Computed values

crystal & symmetry & theory & remark & result \\
\hline
In5Sb4Bi & Imm2 & DFT (PBEsol) & doubtful & Hill-averaged shear modulus G$_{H}$ 17.00 GPa; VRH Young's modulus 44.84 GPa; Hill-averaged Poisson ratio 0.318 \\
Ga2Al2Sb3As & R3m & PET-MAD-S 1.6 (machine-learned potential) & - & Hill-averaged shear modulus G$_{H}$ 31.60 GPa; VRH Young's modulus 79.52 GPa; C$_{11}$ 101.1 GPa; C$_{12}$ 34.53 GPa; C$_{13}$ 27.08 GPa; C$_{33}$ 113.5 GPa \\
PbSnGe$_{2}$Si$_{20}$ & P1 & PET-OMat-S (machine-learned potential) & - & Hill-averaged shear modulus G$_{H}$ 50.31 GPa; VRH Young's modulus 123.7 GPa; maximum phonon frequency at Γ (simulation cell) 480.6 cm⁻¹; excess enthalpy over a mechanical mixture of Cm SnGeSi$_{10}$ and Cm PbGeSi$_{10}$ 0.219 meV atom⁻¹; Hill-averaged Poisson ratio 0.230; polycrystalline longitudinal sound velocity 6.624 km/s \\
half-Heusler HfPtGe & F-43m & PET-MAD-S 1.6 (machine-learned potential) & - & Hill-averaged shear modulus G$_{H}$ 54.91 GPa; VRH Young's modulus 147.3 GPa; C$_{11}$ 203.8 GPa; C$_{12}$ 130.8 GPa; C$_{44}$ 72.15 GPa; Hill-averaged Poisson ratio 0.342 \\